HSE06 gives the (10-10) facet of Ta1 W6 (R-3) (10.3 Å film) a calculated band gap of 0.0 eV. PBEsol gives the (1 1 0) facet of Mn2 Zn1 Zr3 (P4/mmm) (9.0 Å film) a calculated band gap of 0.0 eV. HSE06 gives the (1 1 0) facet of Cu1 Pd4 (I4/mmm) (3.9 Å film) a calculated band gap of 0.0 eV. HISS gives the (1 1 0) facet of Co1 Mg1 Ru1 Si1 (F-43m) (8.2 Å film) a calculated band gap of 0.0 eV. HSE06 predicts that Bi2 Co1 Sc4 Zr2 (Amm2) has a calculated band gap of 0.0 eV. r²SCAN gives a (100)-cut slab of ordered Hf0.5Ti0.5VO4 (about 10 Å thick (on the ordered crystal's own axes), with Se for the outermost O) a calculated band gap of 0.0 eV. HSE06 predicts that the (11-20) facet of K1 S2 Sm1 (R-3m) (4.1 Å film) (remark: doubtful) has a calculated band gap of 2.5 eV. r²SCAN gives NiAg5Au2In16 (I222) a calculated band gap of 0.0 eV. HSE06 gives the (10-10) facet of Ge3 La2 Zn6 (P-62m) (13.2 Å film) a calculated band gap of 0.0 eV. PBEsol predicts that Al1 Ca2 Zn3 (Cm) has a calculated band gap of 0.0 eV. v2-sregTM gives C1 Mo2 Pt1 (P-3m1) a calculated band gap of 0.0 eV. HSE06 gives Co1 La1 Zn1 (P-62m) a calculated band gap of 0.0 eV. HSE06 predicts that Al1 Ni3 U2 (P6_3/mmc) has a calculated band gap of 0.0 eV. HSE12 gives the (1 0 0) facet of Fe4 Ge2 Lu1 (P4_2/mnm) (7.0 Å film) a calculated band gap of 0.0 eV. HISS+SOC gives the (100) surface of BaAgBi (P4/nmm) (5.0 Å film) a calculated band gap of 0.2 eV. vdW-DF3-opt2 predicts that the (100) surface of Zr2AgAl2 (P4/mbm) (6.6 Å film) has a calculated band gap of 0.0 eV. WC predicts that the (1 0 0) facet of paramontroseite vanadium dioxide (9.3 Å film) has a calculated band gap of 0.0 eV. When bulk VO2 (monoclinic) is measured, the band gap is 0.6 eV (semiconducting phase, approximate value). HISS predicts that the (0 1 0) facet of Ca1 P4 (P2_1/c) (7.7 Å film) has a calculated band gap of 1.6 eV. r²SCAN gives a (100)-cut slab of In1 Pt4 (about 9 Å thick ({310} on the underlying cubic axes), with Ir for the outermost Pt) a calculated band gap of 0.0 eV. PBEsol predicts that ordered In0.5Ga0.5S0.5Se0.5 (P2/m) has a calculated band gap of 1.2 eV. PBEsol predicts that a (100)-cut slab of dititanium carbide (Ti2C) (about 10 Å thick) has a calculated band gap of 0.0 eV. HSE06 predicts that the (1 1 0) facet of Pb1 S2 Se1 Sn2 (Cmc2_1) (17.0 Å film) (remark: doubtful: the cells may differ in a second way, such as a distortion that only some of them made, so their differences needn't come from the stated change) has a calculated band gap of 1.6 eV. HSEsol gives Co2 Nb3 W1 (P4/mmm) a calculated band gap of 0.0 eV. HSE06 gives the (10-10) facet of Au1 Ca6 Sb2 (P-62m) (21.3 Å film) a calculated band gap of 0.0 eV. HSE12+SOC predicts that the (110) surface of ZrW2MoN2 (P4mm) (6.4 Å film) has a calculated band gap of 0.0 eV. HISS predicts that MnCo4In3 (C2/m) has a calculated band gap of 0.0 eV. HSE06 gives Hf1 In6 Zr5 (Immm) a calculated band gap of 0.0 eV. HSE06 predicts that the (11-20) facet of ordered Cd0.5Zn0.5S0.75Te0.25 (R3m) (4.0 Å film) has a calculated band gap of 3.4 eV. HSE06 predicts that the (010) surface of PdCo3SiGe3 (Cm) (3.6 Å film) has a calculated band gap of 0.0 eV. TASK gives the (0 1 0) facet of Mo1 Ta3 W2 (Cmmm) (20.3 Å film) a calculated band gap of 0.0 eV. r²SCAN gives a (001) film of ZrAuAl2 (about 13 Å thick (on the ordered crystal's own axes), with Sn for the outermost Al) a calculated band gap of 0.0 eV. HSE06 predicts that a (0001)-cut slab of Co3 Ge2 Zn2 (about 13 Å thick (on the ordered crystal's own axes), with Cd for the outermost Zn) has a calculated band gap of 0.0 eV.